Simulation summary

## TiPtSe2Te2 (space group Cm, #8), nanosheet, 3 layers
LDA results
energy of cleavage: 0.4 J/m2

## half-Heusler DyNiSb
LDA+U results
electronic density of states near the Fermi level (within about 0.2 eV): 2.442 states/eV per atom
average Fermi velocity: 0.294 10⁵ m/s
spin polarization near the Fermi level: -98.08 %
largest atomic spin magnetic moment: 4.896 μ_B

## AlCu2InO4 (11-20) (space group P-3m1, #164), 4.7 Å film
PBE results
conduction band minimum below the vacuum level: 4.2 eV

## L10 iron palladium (110), 7.7 Å film
AM05 results
magnetic moment: 1.7 μ_B/atom

## Mg2ZnO3 (space group P-3m1, #164), point defect Mg_Zn⁰, under +1.2% of biaxial strain in the (0001) plane ({111} on the underlying cubic axes), 24-atom cell
LDA results
avg. 1NN radial relaxation around the defect (+ outward, − inward): -0.019 Å
maximum host-atom displacement Δr_max: 0.019 Å

## Sn4SiGe3 (space group Pm), neutral Ge vacancy (site 3 of 3), 32-atom cell, from the pure elements
LDA results
remark: doubtful: it includes the strain energy of another functional's geometry
formation energy: 1.9 eV

## InAlP2 (space group P3m1, #156), point defect V_In⁰, 36-atom cell
B3LYP results
remark: doubtful
total spin magnetic moment of the cell: 1 μ_B

## 1T-SnSe2 (space group P-3m1), sheet, 1 layer
r2SCAN+D3(BJ) results
ionization potential: 6.3 eV

## NbMoS3 (space group P21/m, #11)
LAK results
remark: doubtful: it includes the strain energy of another functional's geometry
heat of formation: -1.1 eV atom⁻¹

## Si5C2Ge3 (space group Cm, #8), point defect Al_Si (site 3 of 5), 1 in 15
PBE results
substitutional energy: 0.3 eV

## AuAg7 (space group Pmm2, #25)
PBE results
electronic density of states near the Fermi level (within about 0.4 eV): 0.275 states/eV per atom

## MgCdTe2 (11-20) (space group R3m, #160), 7.0 Å film
LAK results
remark: doubtful: it includes the strain energy of another functional's geometry
E_surf: 0.4 J/m2

## ferroelectric lithium metatantalate (11-20), 7.7 Å film
PBE results
remark: doubtful: it includes the strain energy of another functional's geometry
E_surf: 1.3 J/m2

## lautite (CuAsS), (001) facet, 8.1 Å film
PBE results
electronic density of states near the Fermi level (within about 0.2 eV): 0.529 states/eV per atom

## CdSnPAs (11-20) (space group R3m, #160), 8.5 Å film
PBE results
ionization potential: 4.9 eV

## Hf4PtS8Se2 (space group Cm, #8), nanosheet, 1 layer
HSE06@PBE results
ionization potential: 6.3 eV